Calculated properties

crystal	symmetry	method	calculated E_gap [eV]
Ce1 H2 I3	P-1	HSE06	2.78